Calculated properties

Ti at the Cu(111)/N-terminated wurtzite AlN(000$\bar{1}$) coincidence interface, solute at its lowest-energy site, one per 0.72 nm², with AlN strained -2.2% and -2.2% to fit a 13:9 surface-cell match at 13.9° rotation by DFT-r2SCAN (remark: an idealized interface, with no sites tried inside the AlN) → shortest Ti-N distance from the solute 2.08 Å, shortest Ti-Cu distance from the solute 2.56 Å, shortest Ti-Al distance from the solute 2.71 Å, Bader charge of the Ti solute 1.73 e, Hirshfeld magnetic moment of the Ti solute 0.00 μB, Voronoi volume of the Ti solute 12.6 Å³
interfacial Ti in the Mo(110)/Si$_{3}$N$_{4}$(0001) coincidence interface (beta polymorph of Si$_{3}$N$_{4}$), solute at its lowest-energy site, one per 1.05 nm², with Si$_{3}$N$_{4}$ strained 3.6% and 1.5% to fit a 15:2 surface-cell match at 19.5° rotation by DFT-r2SCAN (remark: an idealized interface, with no sites tried inside the Si3N4) → shortest Ti-N distance from the solute 2.05 Å, shortest Ti-Si distance from the solute 2.58 Å, shortest Ti-Mo distance from the solute 2.70 Å, Bader charge of the Ti solute 1.46 e, Voronoi volume of the Ti solute 13.9 Å³
Ti at the coincidence interface of Ru(0001) with N-terminated wurtzite AlN(000-1), most stable site, one solute atom per 0.76 nm², matched at 4:3 surface cells, rotated by 30°, AlN strained by 0.5% and 0.5% by DFT-r2SCAN (remark: an idealized interface, with no sites tried inside the AlN) → shortest Ti-N distance from the solute 2.30 Å, shortest Ti-Ru distance from the solute 2.58 Å, shortest Ti-Al distance from the solute 2.82 Å, Bader charge of the Ti solute 1.58 e, Voronoi volume of the Ti solute 13.1 Å³